Simulation summary

- cubic strontium titanate (100)/hexagonal indium nitride (10-10): r2SCAN+rVV10 interfacial work of separation 1.64 J/m², shortest film–substrate distance 1.91 angstrom, interface dipole Δ 0.41 eV
- A15 Nb₃Au(110)/rhombohedral ZnPtF₆(01-12): r2SCAN+rVV10 (remark: this method failed a lab check: work of separation) interfacial work of separation 4.41 J/m²